Simulation summary

[transition-state theory on r2SCAN+rVV10] amorphous Si3N4 with 4.3 NH2 and 4.3 NH per nm², reaction [C2H3O2]* + Ru(dmpd)2 → dmpd* + [C2H3O2]Ru(dmpd) (Ru(dmpd)2 = bis(2,4-dimethylpentadienyl)ruthenium) at a full inhibitor layer of acetic acid (bound by AcOH + NH2* → C2H3O2* + NH3; 4.3 per nm²), 1.16 nm² cell, gas at 10 Pa (remark: not checked against measurements; from a constrained structure, not a true saddle; its edge-sharing tetrahedra may be unusually reactive; one patch of a glass that a learned potential made; the final products' energy is unknown; the slab has a lower form; with estimated vibrations): common logarithm of the net per-site reaction rate in s⁻¹ at 150 °C, competition from other reactions ignored = -60.0, common logarithm of the net per-site reaction rate in s⁻¹ at 250 °C, competition from other reactions ignored = -49.0, common logarithm of the net per-site reaction rate in s⁻¹ at 350 °C, competition from other reactions ignored = -41.4